Simulation summary

hybrid DFT (HSE06) run on diamond cubic silicon (Fd-3m), Cl_Si center finished: ZPL position for hole capture by a center of charge 0 = 0.80 eV
PBEsol on HSE06 geometries run on zinc-blende GaAs (F-43m), vacancy of As, charge +2, spin 1/2, about C3v symmetry, nucleus: Ga with 3 As at 2.40 Å, 4.5 Å from the atom with the most spin (remark: this charge is never the stable one) finished: net unpaired spin inside the atomic Voronoi polyhedron = 0.100 electrons
non-spin-polarized r2SCAN+rVV10//rev-vdW-DF2 run on the reaction C2H5* → C2H4* + H* on hexagonal MoSi2(10-11) (remark: the same calculation in rev-vdW-DF2 missed its lab check; these minima needn't be the lowest) finished: forward activation energy from the local minimum immediately preceding the transition state = 1.064 eV, reverse reaction barrier, Eb,rev, from the minimum reached by downhill relaxation from the TS to the product side = 0.172 eV
DFT (r2SCAN) run on amorphous InGaZnO4 of low density (5.53 g/cm³), O atom (bonded to 1 In, 1 Ga and 1 Zn; 2.85 Å from the defect) at an O vacancy holding one H (charge +1; as H on metal; the missing O was bonded to 1 In and 2 Ga; nearest metals Ga at 1.7 Å, In at 2.2 Å, Ga at 2.5 Å, Zn at 3.0 Å and Ga at 3.5 Å) (remark: such values missed their lab check; a learned potential made the glass) finished: C_Q (e²qQ/h) of ¹⁷O = -4.39 MHz, electric-field-gradient (EFG) asymmetry η = 0.67
RPBE//r2SCAN+rVV10 run on bare Mo(110), reaction AlCl3 → AlCl2* + Cl* (dissociative adsorption), 1.12 nm² cell (remark: not checked against measurements) finished: adsorption energy prior to reaction, negative for binding = -1.30 eV
rev-vdW-DF2//r2SCAN+rVV10 run on MgCp2 adsorbed on a free monolayer of WSe2, non-dissociative adsorption, θ = 0.66 nm⁻² (remark: not checked against measurements) finished: energy of adsorption, negative when adsorption is favorable = -0.46 eV
r2SCAN with half a core hole run on a-In-Ga-O (cation ratio In:Ga = 1:1), mean spectrum of 8 random O atoms, quenched sample no. 3, free of defects, convolved with a 1 eV broadening function, energies calibrated on the observed peak of ZnO (remark: such values missed their lab check; a learned potential made the glass) finished: photon energy at which the O K-edge absorption cross section first reaches 0.25 Mb = 531.97 eV, O K-edge XAS centroid (528–548 eV) = 538.91 eV, X-ray absorption peak energy Ep (O K edge, 1st of 4 peaks) = 534.8 eV, O K-edge XAS peak position (peak 2 of 4) = 537.2 eV, O K-edge absorption peak energy (3rd of 4 peaks) = 539.7 eV, E_peak (O K-edge XAS, peak 4 of 4) = 546.5 eV
a collision-limit estimate on PBE0-D3(BJ) run on gas-phase reaction LaCl2(OSiMe3) → LaCl2 + OSiMe3 (remark: not checked against measurements) finished: log10(k∞,max/s⁻¹) at 200 °C = -41.3, log10(k∞,max/s⁻¹) at 300 °C = -30.7, log10(k∞,max/s⁻¹) at 400 °C = -23.3
B2GP-PLYP-D3(BJ)//ωB97X-D3(BJ) run on gaseous Rh(hfac)(cod), name: (1,5-cyclooctadiene)(hexafluoroacetylacetonato)rhodium (remark: not checked against measurements) finished: IP_vert = 8.01 eV, first adiabatic ionization energy = 7.85 eV, vertical EA = 0.90 eV, adiabatic electron affinity Eea = 1.40 eV, anion vertical electron detachment energy (VEDE) = 1.66 eV
r2SCAN+rVV10 run on O-deficient, K-doped monoclinic ZrO2 (P21/c), 6.25% of cation sites holding K and 4.69% of O sites empty for charge neutrality, fully relaxed, single Zr30K2O61 SQS (remark: not checked against measurements) finished: average high-frequency dielectric constant ε∞ = 4.72
PBEsol on r2SCAN geometries run on TaC (tantalum monocarbide) (Fm-3m), coherent twin on (111) whose composition plane is a cation layer (remark: not checked against measurements) finished: planar fault energy = 202 mJ/m²
r2SCAN+rVV10 run on lithium and gallium co-doped zinc blende ZnO, 4.17 at.% Li and 4.17 at.% Ga on the cation sublattice, fully relaxed, single Zn44Li2Ga2O48 SQS (remark: not checked against measurements) finished: energy relative to the wurtzite phase = 25.2 meV per formula unit
DFT (r2SCAN) run on Ru (hcp) bicrystal with a (33-67) symmetric tilt boundary, rotation axis [1-100] (remark: not checked against measurements) finished: separation work with plain, relaxed crystal surfaces as the final state = 5.08 J/m2, bulk W_sep on the GB planes = 6.92 J/m2
DFT-PBEsol run on Au monomer at a B step, the kind with triangular microfacets, on Au(111) finished: adsorption energy difference between the foot of the step and the terrace (step minus terrace, negative if the step is favored) = -0.689 eV
hybrid DFT (HSE06) run on single N-for-O substitution in an amorphous oxide with cation composition In:Ga:Zn = 2:1:3, nearest neighbors of the original O atom: Ga (1.86 Å), Zn (1.99 Å), Zn (2.07 Å), In (2.24 Å) (remark: a learned potential made the glass; not checked against measurements, and a related check on crystals missed; a single hole may be bound too weakly; one site in one model) finished: effective U of the defect = -0.59 eV
ωB97X-D3(BJ) run on gaseous ZnEt(SiMe3), name: ethyl(trimethylsilyl)zinc finished: zero-point energy EZP = 4.805 eV
vdW-DF2 run on Co(C5H7O2)3 at the bare Cu(111) surface, non-dissociative adsorption, θ = 0.67 nm⁻² (remark: partly dissociated, with a bond stretched by over 18%) finished: shortest bond from adsorbate O to surface Cu = 2.10 Å
ωB97X-D3(BJ) run on the transition state of the gas-phase reaction Ru(C2H5)Cp(CO) + C6H5OH → RuH(OC6H5)(C2H5)Cp(CO), singlet path; second reactant: a molecular model of a phenolic hydroxyl; surface modeled: an oxidised carbon mask, or a resist finished: bond-breaking H···O distance = 1.46 Å, MBO of the breaking H–O bond = 0.24, length of the forming Ru–H bond = 1.59 Å, Mayer's bond order for the nascent ruthenium-hydrogen bond = 0.63, length of the forming Ru–O bond = 2.14 Å, Mayer's bond order for the nascent ruthenium-oxygen bond = 0.45
transition-state theory on HSE06-D3(BJ)//r2SCAN+rVV10 run on amorphous Al2O3 (7.2 OH/nm²) after the reaction Mo(C6H6)2 → Mo(C6H6)* + C6H6, reaction Mo(C6H6)* + H2 → Mo(H2)* + C6H6 (with the co-reactant's H-H bond parted), 1.11 nm² supercell, gas pressure 10 Pa (remark: not checked against measurements; a higher saddle may lie on the way; a lower path may exist; a spin crossing wasn't calculated; an upper limit; one patch of a glass that a learned potential made; the precursor's own reaction is doubtful; the products lie above the transition state; the slab has a lower form) finished: Arrhenius activation energy of the surface reaction starting from the adsorbed state at 250 °C = 0.76 eV, log10 of the forward rate constant from the adsorbed state (s⁻¹) at 250 °C = 6.1, log10 of the reactive sticking coefficient at 250 °C = -6.9
r2SCAN-D4//ωB97X-D3(BJ) run on the gas-phase dissociative electron attachment e⁻ + Ta(NH2)3 → Ta(NH2)2⁻ + NH2 (remark: not checked against measurements) finished: thermodynamic energy threshold E_thr at 0 K = 3.99 eV
PBEsol + Boltzmann transport with a constant mean free path run on Rh1 Sn4 (I4_1/acd), r2SCAN-relaxed structure (remark: the same calculation in r2SCAN missed its lab check) finished: effective carrier density derived from the magnitude of the averaged Hall coefficient at 295 K = 3.35 ×10²² cm⁻³, Hall mobility at 295 K normalized to a 1 nm mean free path = 0.886 cm2/V·s
ωB97M(2)//PBE0-D3(BJ) run on gas-phase reaction SiH2Br2 + NH3 → SiHBr2(NH2) + H2 finished: ΔH_rxn at 298 K = -55.9 kJ/mol
B2GP-PLYP-D3(BJ)//ωB97X-D3(BJ) run on gas-phase electron-impact dissociative ionization Si2H3 + e⁻ → H⁺ + SiH2Si + 2e⁻, parent molecule: disilenyl radical (remark: not checked against measurements) finished: thermodynamic energy threshold E_thr at 0 K = 16.30 eV
r2SCAN+rVV10 run on amorphous SiO2 (low density), one N2 molecule, at the transition state in the bottleneck of one simulation cell, within a ring of 8 Si and 8 O, centered 2.37 Å from the nearest atom of the unperturbed glass, shortest contact N···O 2.64 Å (remark: the glass is a bond-switching model) finished: maximum guest harmonic frequency in the frozen-host approximation = 2490 1/cm, ω_harm of the guest (2nd highest mode, fixed host) = 260 1/cm, 3rd highest harmonic frequency from the guest-only partial Hessian = 230 1/cm, 4th highest harmonic vibrational wavenumber of the guest in the rigid glass = 150 1/cm, 5th highest harmonic vibrational wavenumber of the guest in the rigid glass = 120 1/cm
ωB97X-D3(BJ) run on gaseous Au(CNMe)⁻, singlet, in loosely held pieces, anion of: (methyl isocyanide)gold finished: zero-point energy EZP = 1.245 eV, lowest harmonic vibrational wavenumber = 46 1/cm, highest harmonic frequency = 3202 1/cm
PBEsol on r2SCAN geometries run on initially bare monoclinic HfO2(-111), then modified (O replaced by 2 Br: 3.1 per nm²), recoil ejection of Br from the surface, kick along the outward normal to the Br atom, which has 1 Br-Hf bond to the surface and is outermost, 1.31 nm² cell at 0 K (remark: not checked against measurements) finished: neutral Br removal energy at frozen geometry = 4.84 eV
hybrid DFT (HSE06) run on rutile (titania), Cu_Ti center, charge 0, spin 3/2, about C1 symmetry, nucleus: Cu with 6 O at 1.96 to 1.99 Å, part of the defect and with the most spin (remark: transition-metal guests' couplings missed their lab check; a lower, rearranged state exists; the orbital term is left out, and may be large) finished: ⁶³Cu anisotropic hyperfine constant b (A∥ = a + 2b) = -10.2 MHz
DFT (r2SCAN) run on interstitial F at the coincidence interface of Al3Sc(111) with Ru(0001), one solute atom per 0.87 nm², matched at 3:13 surface cells, rotated by 16.1°, Ru strained by 2.7% and 2.7% (remark: not checked against measurements; an idealized interface, with no sites tried inside the Ru; the conductor would break within itself first) finished: free-surface segregation energy from an interstitial site in bulk Al3Sc (negative if bound) (solute on the Ru fracture surface) = -1.24 eV
HSE06 on r2SCAN+rVV10 geometries run on HfO2 (polar orthorhombic, No. 29) doped with Sc on 6.25% of cation sites and F on 3.12% of anion sites, zero external stress, single Hf30Sc2O62F2 SQS cell, concerted ferroelectric switching by O migration across the cation layers via Pbcm (remark: not checked against measurements) finished: polarization reversal barrier = 187.0 meV per formula unit
r2SCAN + T-matrix and Boltzmann transport run on monoclinic gallia, C_Ga center, C relaxed away from the tetrahedral Ga position, charge state +1, 1 × 10²⁰ defects per cm³, phonon–carrier scattering not included (remark: this method missed its lab check on dopants that give free carriers; the defect's scattering is probably a little low) finished: average inverse relaxation time for phonon-defect scattering at 1.5 THz = 3.5 ns⁻¹, average inverse relaxation time for phonon-defect scattering at 2 THz = 11 ns⁻¹, average inverse relaxation time for phonon-defect scattering at 3 THz = 64 ns⁻¹, average inverse relaxation time for phonon-defect scattering at 4 THz = 84 ns⁻¹, average inverse relaxation time for phonon-defect scattering at 6 THz = 120 ns⁻¹
ωB97X-D3(BJ) run on reactant complex (RC) of HF(g) + cyclo[OSiH2OSiH2](g) → HOSiH2OSiH2F(g), singlet; second reactant: a molecular model of a siloxane ring of two Si; surface modeled: silica finished: Si-F bond distance (bond that forms during the reaction) = 3.99 Å, Si–F Mayer BO (bond made in the reaction) = 0.00
hybrid DFT (HSE06) run on cubic zinc(II) sulfide, Va_S-Va_S complex, most stable geometry for each charge state (remark: not checked against measurements) finished: formation enthalpy change ΔHf of the defect (q = +2, EF = E_VBM) at -1.5% hydrostatic volumetric strain = 32 meV, formation enthalpy change ΔHf of the defect (q = +2, EF = E_VBM) at +1.5% hydrostatic volumetric strain = -58 meV, E_f(ε) − E_f(0) for charge state q = +2 with EF at the VBM, biaxial strain ε = -2% in the (001) plane, most favorable orientation = 55 meV, E_f(ε) − E_f(0) for charge state q = +2 with EF at the VBM, biaxial strain ε = +2% in the (001) plane, most favorable orientation = 31 meV, formation enthalpy change of the defect in charge state +2 with uniaxial loading along [110] to -1% strain, preferred orientation, Fermi energy at the valence-band edge = 43 meV, formation enthalpy change of the defect in charge state +2 with uniaxial loading along [110] to +1% strain, preferred orientation, Fermi energy at the valence-band edge = 12 meV